Computed values

At the HSE06 on r²SCAN geometries level, an O atom (bonded to 2 In and 2 Ga; 2.61 Å from the defect) at an O vacancy (charge 0; the missing O was bonded to 1 In and 2 Ga; nearest metals Ga at 1.7 Å, In at 1.9 Å, Ga at 2.4 Å, In at 3.3 Å and Ga at 3.4 Å) in a-InGaZnO₄ obtained at a quenching rate of 3 K ps⁻¹ (remark: such values missed their lab check; a learned potential made the glass) shows a quadrupole coupling C_Q of ¹⁷O of -4.33 MHz.